{"compound": "ZnSiO3", "space_group": "R3m", "system": "Ga substituting for Zn, 1 in 7", "method": "r²SCAN", "net spin moment of the cell [μB]": 1, "largest spin moment on one atom [μB]": 0.047}
{"compound": "Mg3Cu8In", "space_group": "Cm", "system": "manganese at the copper position (site 1 of 4), sublattice concentration 1/24", "method": "PBEsol", "remark": "doubtful", "net spin moment of the cell [μB]": 3.013}
{"compound": "beta-Ga2O3", "space_group": "C2/m", "system": "Ni substituting for Ga (6-fold site), 25% Ni", "method": "r²SCAN+rVV10", "net spin moment of the cell [μB]": 1, "largest spin moment on one atom [μB]": 0.922}
{"compound": "Ca3NbN3", "space_group": "Cmcm", "system": "oxygen at the nitrogen position (6-fold site), sublattice concentration 1/12", "method": "DD-r²SCANH", "remark": "doubtful", "net spin moment of the cell [μB]": 0.000, "largest spin moment on one atom [μB]": 0.068}
{"compound": "RbAuCdS2", "space_group": "Pcca", "system": "neutral gold on the cadmium site, simulation box of 40 atoms", "method": "AM05", "net spin moment of the cell [μB]": 0.979, "largest spin moment on one atom [μB]": 0.262}
{"compound": "Mg3Cd3S4Te2", "space_group": "P3m1", "system": "bismuth at the tellurium position (next to 1 Cd and 3 Mg), sublattice concentration 1/8", "method": "PBEsol", "remark": "doubtful: the moment doesn't fit the electron count, so bands are partly filled on this k-mesh", "net spin moment of the cell [μB]": 0.702, "largest spin moment on one atom [μB]": 0.208}
{"compound": "Sr2AlNbO6", "space_group": "Fm-3m", "system": "nickel at the aluminum position, sublattice concentration 1/4", "method": "r²SCAN", "remark": "doubtful", "net spin moment of the cell [μB]": 1, "largest spin moment on one atom [μB]": 1.026}
{"compound": "two-layer pseudowollastonite (CaSiO3)", "system": "chromium at the silicon position (site 2 of 2), sublattice concentration 1/6", "method": "r²SCAN+rVV10", "net spin moment of the cell [μB]": 2, "largest spin moment on one atom [μB]": 1.552}
{"compound": "FrLiMgTe2", "space_group": "I-4m2", "system": "neutral magnesium monovacancy, simulation box of 25 atoms", "method": "r²SCAN", "net spin moment of the cell [μB]": 2, "largest spin moment on one atom [μB]": 0.263}
{"compound": "BaZnCO3F2", "space_group": "P63/m", "system": "selenium at the fluorine position, sublattice concentration 1/12", "method": "PBEsol", "net spin moment of the cell [μB]": 1, "largest spin moment on one atom [μB]": 0.492}
{"compound": "In3Ga4AlN8", "space_group": "R3m", "system": "lead at the indium position (site 2 of 3), sublattice concentration 1/9", "method": "r²SCAN+rVV10", "remark": "doubtful", "net spin moment of the cell [μB]": 0.440, "largest spin moment on one atom [μB]": 0.136}
{"compound": "TeAsI", "space_group": "C2/m", "system": "neutral As vacancy, 36-atom cell", "method": "rVV10", "remark": "doubtful: the moment doesn't fit the electron count, so bands are partly filled on this k-mesh", "net spin moment of the cell [μB]": 0.745, "largest spin moment on one atom [μB]": 0.228}